{"compound": "amorphous SiO₂ with 4.1 OH per 100 Å² of surface", "system": "reaction Mo(CO)6 → Mo(CO)5* + CO at a full inhibitor layer of 2,2,6,6-tetramethyl-3,5-heptanedione (enol) (bound by Hthd + OH* → C11H19O2* + H2O; 1.4 per nm²), 1.45 nm² supercell", "method": "HSE06-D3(BJ)//r²SCAN+rVV10", "remark": "not checked against measurements; one patch of a glass that a learned potential made; the reference layer relaxed to a lower form; the separated products may be too high; the slab has a lower form", "reaction energy (from the separated reactants to the separated products) [eV]": 0.97}
{"compound": "gas-phase dissociative ionization e⁻ + SnMe3(NMe2) → SnMe3⁺ + NMe2 + 2 e⁻", "method": "B2GP-PLYP-D3(BJ)//ωB97X-D3(BJ)", "remark": "not checked against measurements", "thermochemical threshold energy at 0 K [eV]": 9.04}
{"compound": "Ga₂O₃ (amorphous)", "system": "Ga atom (neighbours O at 1.82, 1.84, 1.92 and 2.04 Å; nearest metal Ga at 2.83 Å; 1.94 Å from the defect) at an O vacancy (charge +1; the missing O was bonded to 2 Ga; nearest metals Ga at 1.8 Å, Ga at 1.9 Å, Ga at 2.6 Å, Ga at 3.6 Å and Ga at 3.6 Å)", "method": "HSE06 on r²SCAN geometries", "remark": "not checked against measurements; a learned potential made the glass; the structure isn't a minimum in HSE06; this method's Ga and In couplings were 30 to 70% too small in two measured radicals; the isotropic part lacks core polarization; this form is never the stable one in HSE06", "isotropic ⁶⁹Ga hyperfine coupling [MHz]": 240, "principal ⁶⁹Ga hyperfine value (smallest in size) [MHz]": 213, "principal ⁶⁹Ga hyperfine value (middle in size) [MHz]": 215, "principal ⁶⁹Ga hyperfine value (largest in size) [MHz]": 291}
{"compound": "ZnInGaO₄ (indium gallium zinc oxide)", "space_group": "No. 160", "system": "As_{Ga} center, modeled as ordered, uncharged defect", "method": "HSE06 (partly with r²SCAN force constants) + T-matrix", "remark": "not checked against measurements; the real, disordered material conducts heat much less well", "resonant phonon-scattering frequency [THz]": 2.0}
{"compound": "the gas-phase dissociation SnCl3(OtBu)⁺ → SnCl3 + OtBu⁺ (rearranged)", "method": "ωB97M-V//ωB97X-D3(BJ)", "remark": "not checked against measurements; the ion is at best metastable", "dissociation energy at 0 K [eV]": -0.47}
{"compound": "the reactant complex of the gas-phase ligand exchange BBr3 + SiH3N(CH3)2 → BBr2N(CH3)2 + SiH3Br", "system": "singlet", "method": "ωB97X-D3(BJ)", "B-Br distance (bond that the reaction breaks) [Å]": 2.01, "B-Br Mayer bond order (bond that the reaction breaks)": 1.10, "Si-N distance (bond that the reaction breaks) [Å]": 1.85, "Si-N Mayer bond order (bond that the reaction breaks)": 0.79, "B-N distance (bond that the reaction forms) [Å]": 1.61, "B-N Mayer bond order (bond that the reaction forms)": 0.84}
{"compound": "ferroelectric LiNbO3", "space_group": "R3c", "system": "Mg on Nb's site", "method": "DFT-r2SCAN", "Bader charge of the Mg atom (defect charge +2) [e]": 1.75, "Bader charge of the Mg atom (defect charge +1) [e]": 1.76, "Bader charge of the Mg atom (defect charge -3) [e]": 1.76}
{"compound": "unmodified copper (111)", "system": "ordered monolayer of the thiol C12H10S (R-SH → RS* + ½ H2, R = biphenyl-4-yl)", "method": "rev-vdW-DF2", "remark": "this kind of calculation missed its lab check; without the metal adatoms that real thiolates bind", "packing density with the lowest energy per molecule (out of 3.64, 4.55 and 5.21) [molecules/nm²]": 3.64}
{"compound": "gas-phase dissociative ionization e⁻ + BH3(SMe2) → BH3 + Me2S⁺ + 2 e⁻", "method": "r²SCAN-D4//ωB97X-D3(BJ)", "remark": "not checked against measurements", "thermochemical threshold energy at 0 K [eV]": 9.60}
{"compound": "an isolated pair of neutral Na and Si atoms", "system": "lowest electronic state found, head-on collision, by centre-of-mass energy", "method": "scalar-relativistic CCSD(T)", "remark": "not checked against measurements", "distance of closest approach (at 1000 eV) [Å]": 0.3535, "distance of closest approach (at 3000 eV) [Å]": 0.2173}
{"compound": "amorphous Al₂O₃ with 7.2 OH per 100 Å² of surface", "system": "methanethiol adsorbed, 1.11 nm² supercell", "method": "rev-vdW-DF2//r²SCAN+rVV10", "remark": "not checked against measurements; one patch of a glass that a learned potential made; the slab has a lower form", "molecular adsorption energy (negative if bound) [eV]": -0.73}
{"compound": "reaction MoOBr(g) + e⁻ → MoO(g) + Br⁻(g)", "method": "CCSD(T)//ωB97X-D3(BJ)", "remark": "not checked against measurements; some of this molecule's thresholds have a large triples correction", "thermochemical threshold energy at 0 K [eV]": 0.86}
{"compound": "Ir(CH3NC(CH2)NCH3)(CO)2 adsorbed on Si-terminated IrSi(011) (axes b < a < c)", "method": "rev-vdW-DF2", "longest C-N bond length within the adsorbate [Å]": 1.47, "Ir-N bond length within the adsorbate [Å]": 2.14, "longest Ir-C bond length within the adsorbate [Å]": 2.04, "longest C-O bond length within the adsorbate [Å]": 1.19}
{"compound": "bare Ru(0001)", "system": "tetrakis(dimethylamido)hafnium adsorbed on a full inhibitor layer of 1,2,4-triazole (bound by triazole → C2H3N3*; 3.8 per nm²), 1.57 nm² cell, gas at 10 Pa", "method": "transition-state theory on r²SCAN+rVV10", "remark": "not checked against measurements; with estimated vibrations", "log10 of the equilibrium fractional coverage by the intact molecule, ignoring reactions (250 °C)": -7.1}
{"compound": "clean GaP(110)", "system": "reaction GaCH3(g) → GaCH3* (adsorption of a growth species), 1.25 nm² cell", "method": "r²SCAN+rVV10", "remark": "not checked against measurements", "adsorption energy (negative if bound) [eV]": -2.09}
{"compound": "NH₂ adsorbed on the Mo(110) surface precovered with 3.6 × 10^14 Br atoms/cm²", "system": "surface cell area 1.12 nm²", "method": "rev-vdW-DF2", "remark": "this method missed its lab check on clean surfaces", "formation energy (against NH3(g) and H2(g)) [eV]": -1.20, "change in adsorption energy from the clean surface (positive if weaker) [eV]": 0.04}